HfO2 (space group Pca21), Si on Hf's site next to Zr on Hf's site, charge -1, spin 1/2, about C1 symmetry, nucleus: O with 1 Si at 1.69 Å, 1 Hf at 2.08 Å and 1 Zr at 2.26 Å, 1.69 Å from the atom with the most spin by DD-PBE0 on HSE06 geometries (remark: the electron may be partly the host's own) -> ¹⁷O Fermi contact term -35.1 MHz, axial component of the ¹⁷O hyperfine tensor, (A∥ − A_iso)/2 -6.22 MHz, e²qQ/h for ¹⁷O -3.50 MHz, spin density integrated over the atom's Voronoi cell 0.038 electrons
θ-Al2O3 (space group C2/m), Hf on Al's site next to Si on Al's site, charge +1, spin 1/2, on the Al site with 4 O at a mean 1.77 Å and the Al site with 6 O at a mean 1.93 Å, about Cs symmetry, nucleus: O with 3 Al at 1.78 to 1.84 Å, 3.14 Å from the atom with the most spin by DFT-HSE06 (remark: this charge is never the stable one) -> ¹⁷O Fermi contact term -100 MHz, axial component of the ¹⁷O hyperfine tensor, (A∥ − A_iso)/2 -9.71 MHz, e²qQ/h for ¹⁷O 3.49 MHz, EFG asymmetry (Vxx − Vyy)/Vzz 0.19, spin density integrated over the atom's Voronoi cell 0.082 electrons, integrated s spin density inside the atomic PAW sphere 0.011 electrons
hafnium zirconium oxide HfZrO4 (space group Pc), tungsten–yttrium defect pair (W_Hf–Y_Zr), polar orthorhombic phase, Hf and Zr in alternate (001) planes, charge -1, spin 1, about C1 symmetry, nucleus: O with 1 W at 2.05 Å, 1 Hf at 2.14 Å and 1 Zr at 2.16 Å, 2.05 Å from the atom with the most spin by PBEsol on HSE06 geometries -> ¹⁷O Fermi contact term 2.88 MHz, axial component of the ¹⁷O hyperfine tensor, (A∥ − A_iso)/2 2.05 MHz, e²qQ/h for ¹⁷O 2.49 MHz, spin density integrated over the atom's Voronoi cell 0.078 electrons
monoclinic ZrO2 (space group P2_1/c), zirconium-site gallium, charge +1, spin 1, about C1 symmetry, nucleus: O with 1 Ga at 1.98 Å and 3 Zr at 2.24 to 2.41 Å, 2.86 Å from the atom with the most spin by PBEsol on HSE06 geometries (remark: a lower, rearranged state exists) -> ¹⁷O Fermi contact term -0.99 MHz, axial component of the ¹⁷O hyperfine tensor, (A∥ − A_iso)/2 -5.28 MHz, e²qQ/h for ¹⁷O -2.35 MHz, spin density integrated over the atom's Voronoi cell 0.070 electrons
beta-Ga2O3 (space group C2/m), iron–indium defect pair (Fe_Ga–In_Ga), charge +1, spin 2, on the Ga site with 6 O at a mean 2.00 Å and the Ga site with 6 O at a mean 2.00 Å, about C1 symmetry, nucleus: O with 1 Fe at 1.85 Å and 2 Ga at 1.88 to 2.01 Å, 1.85 Å from the atom with the most spin by DFT-HSE06 (remark: the ground state is unsure) -> ¹⁷O Fermi contact term -8.96 MHz, axial component of the ¹⁷O hyperfine tensor, (A∥ − A_iso)/2 -3.19 MHz, e²qQ/h for ¹⁷O 5.49 MHz, EFG asymmetry (Vxx − Vyy)/Vzz 0.80, spin density integrated over the atom's Voronoi cell 0.047 electrons, integrated s spin density inside the atomic PAW sphere 0.004 electrons
alpha-quartz SiO2 (space group P3_221), nitrogen–lithium defect pair (N_O–Li_i), charge +1, spin 1/2, about C1 symmetry, nucleus: O with 2 Si at 1.61 to 1.62 Å, 2.65 Å from the atom with the most spin by DD-PBE0 on HSE06 geometries -> ¹⁷O Fermi contact term -10.7 MHz, axial component of the ¹⁷O hyperfine tensor, (A∥ − A_iso)/2 -3.57 MHz, e²qQ/h for ¹⁷O -5.43 MHz, spin density integrated over the atom's Voronoi cell 0.018 electrons
cubic Y2O3, zirconium–vacancy defect pair (Zr_Y–Va_Y), charge -1, spin 1/2, on the Y site with 6 O at a mean 2.28 Å and the Y site with 6 O at a mean 2.28 Å, about C1 symmetry, nucleus: O with 3 Y at 2.28 to 2.40 Å, with the most spin by PBEsol on HSE06 geometries (remark: this charge is never the stable one) -> ¹⁷O Fermi contact term -20.0 MHz, axial component of the ¹⁷O hyperfine tensor, (A∥ − A_iso)/2 -87.2 MHz, e²qQ/h for ¹⁷O -10.5 MHz, spin density integrated over the atom's Voronoi cell 0.618 electrons